clean (010)-oriented NiSi surface (Pnma convention, b shorter than a and c), surface Ni atom (bonded to 5 Si, and to Ta of the adsorbate; 0.2 Å below the adsorbate-free surface's top heavy atom) beside intact adsorbed TaF5, at a coverage of 0.89/nm² | RPBE ΔSCF on r2SCAN+rVV10 geometries (remark: its lab check passed, but had no case like this; the thin slab distorts; the surface is metastable, as it has a lower form; partly dissociated, with a bond stretched by over 18%; its calibration, in a metal, may not carry over; at best metastable, as a reacted form is lower) | core-level Ni 2p3/2 binding energy (from the Fermi level, calibrated to one measured line): 853.83 eV
pristine nickel (111) substrate, surface Ni atom (bonded to 9 Ni, and to O and C of the adsorbate; 0.1 Å above the adsorbate-free surface's top heavy atom) beside the adsorbed product of the step CoCp(CO)2 → Co(C5H5)(CO)* + CO*, at a coverage of 1.20/nm² | PBEsol ΔSCF on r2SCAN+rVV10 geometries (remark: its lab check passed, but had no case like this; its calibration, in a metal, may not carry over; the product may have lower forms; about the mean of a spin-split line) | core-level Ni 2p3/2 binding energy (from the Fermi level, calibrated to one measured line): 851.99 eV